Calculated properties

Within HSE06, O-deficient site (V_O) with 2 H added, close to the a-HfO2/a-InGaZnO4 interface (at a depth of 6.3 Å in amorphous InGaZnO4 from interface 1) (remark: one site in one model; the glass itself may hold the carrier; the passivant doesn't stay bonded at the defect; a nearby site is lower; a lower state of another sort isn't counted; includes a wider rearrangement of the stack; this method missed its lab check) is found to have a thermodynamic transition level ε(+4/+2) relative to the valence band maximum of amorphous InGaZnO4 of 2.48 eV.
Within r2SCAN, an O vacancy with added N near the interface of amorphous SiO2 on amorphous InGaZnO4 (model 2) (1.8 Å into the amorphous SiO2 from interface 2) (remark: one site in one model; one charge is only metastable; the same calculation in HSE06 missed its lab check) is found to have a thermodynamic transition level ε(+3/+2) relative to the valence band maximum of amorphous InGaZnO4 of -0.33 eV.
Within HSE06, O vacancy in the vicinity of the a-InGaZnO4/a-Al2O3 interface (site in the amorphous InGaZnO4 film, 3.8 Å off interface 1, CN = 3 (Ga)) (remark: one site in one model; one charge is only metastable; the glass itself may hold the carrier; a nearby site is lower; a lower state of another sort isn't counted; not converged with the cell's size; a lower structure may be missing; this method missed its lab check) is found to have a thermodynamic transition level ε(+2/0) relative to the valence band maximum of amorphous InGaZnO4 of 2.93 eV, an E_c − E(+2/0), amorphous InGaZnO4 of -0.30 eV, a thermodynamic transition level ε(+2/0) relative to the valence band maximum of amorphous Al2O3 of 2.50 eV and an E_c − E(+2/0), amorphous Al2O3 of 2.94 eV.